First-principles data

| formula | space group | case | method | result |
|---|---|---|---|---|
| Mg2Pd5Cd | Pbam | - | r2SCAN meta-GGA | elongation of the Wulff shape 1.01; flatness of the crystal's equilibrium form 1.01; percentage area of the main crystallographic form in the equilibrium habit 30 %; ⟨γ⟩_Wulff 1.354 J/m²; formation energy of a 5 nm nanoparticle -0.383 eV per atom; Wadell sphericity of the Wulff polyhedron 0.94 |
| cubic HfZrZn2 | Fm-3m, #225 | (211)-oriented surface | r2SCAN meta-GGA | work function φ 3.90 eV |
| monoclinic Fe2Ni8Ge | C2/m, #12 | - | r2SCAN meta-GGA | compression modulus 202 GPa |
| trigonal Bi4CdTe7 | P-3m1, #164 | (10-14)-oriented surface | r2SCAN+rVV10 | γ_surf 0.44 J/m² |
| β-Ti3Au | Pm-3n | (110) surface | r2SCAN meta-GGA | work function φ 3.93 eV |
| rhombohedral Ti2Cr2C3 | R-3m, #166 | - | DFT (PBEsol) | formation energy from the elements -0.53 eV per atom |
| triclinic TiSn15H64 | P1, #1 | - | rev-vdW-DF2 | magnetic moment 0.00 Bohr magnetons per atom |
| ZrMnFe | Amm2 | (001) surface | r2SCAN meta-GGA | γ_surf 1.98 J/m² |